Mg5Po3Te2 (#36); r2SCAN+rVV10; volume: 35.1 Å^3/atom
KY2FeS5 (#156); r2SCAN, by a search for non-collinear orders; total magnetization from a noncollinear calculation: 0.00 μB per formula unit
Sc2In3Pb3 (#115); DFT-r2SCAN; magnetic moment per atom: 0.00 Bohr magnetons per atom
Th2Au2In (#127); DFT-r2SCAN; volume: 25.7 Å^3/atom
VMo3O6 (#155); r2SCAN+U; volume: 11.6 Å^3/atom
Eu3AsI3 (#214); r2SCAN+rVV10; density ρ: 5.94 g/cm3; signed distance to the hull of all other phases (positive above): -22 meV per atom; cohesive energy per atom: 3.86 eV atom⁻¹; Fermi-level density of states: 0.18 per eV per atom
LiFeSiO4 (#7); r2SCAN+U; density ρ: 3.04 g/cm3; signed distance to the hull of all other phases (positive above): 69 meV per atom
La2ScGaO6 (#14); r2SCANh; calculated energy band gap: 5.87 eV
TlBiF4 (Pmc21); DFT-HSE06; calculated energy band gap: 4.88 eV
CsLa2I5 (#127); DFT-HSE06; calculated direct gap E_g^dir: 0.84 eV
MnSbF8 (#5), double counting: following, kelvin: 600; PBEsol+DMFT at 600 K; magnetic-ion share of the DMFT DOS at the gap edge where that share is smaller (0 if gapless or if a wide band sets the gap): 50 %
Cs2Ac(N3)Te2 (P-3m1); r2SCAN+rVV10; volume: 36.5 Å^3/atom
ScAsO4 (P2/c); DFT-HSE06; calculated direct gap E_g^dir: 5.00 eV
FeCr2Br6 (#58); r2SCAN+U+rVV10; heat of formation: -0.88 eV atom⁻¹
RbNiO3 (P63/mmc); r2SCAN+U; magnetic moment per atom: 0.20 Bohr magnetons per atom
FeNi4P (#31); DFT-r2SCAN; density ρ: 8.24 g/cm3; signed distance to the hull of all other phases (positive above): 130 meV per atom; cohesive energy per atom: 4.64 eV atom⁻¹; Fermi-level density of states: 0.66 per eV per atom